Calculated properties

Np2Te5 (P42/nmc) was studied in r2SCAN, where its density of states within about 0.4 eV of the Fermi level equals 0.699 states/eV per atom and its spin polarisation near the Fermi level equals 69.98 %.